Simulation summary

crystal	functional	HSE06 frequency of the strongest IR mode [cm⁻¹]	integrated molar absorption coefficient of the strongest IR line at the HSE06 level [km/mol per formula unit]	total IR intensity per unit volume (HSE06) [km/mol per Å³]	strongest IR line intensity normalized to the sum of all IR intensities, calculated with HSE06 [%]	HSE06 maximum zone-center phonon frequency without the non-analytical term correction [cm⁻¹]
β-MgMoO4	HSE	732	688	51.46	17	1018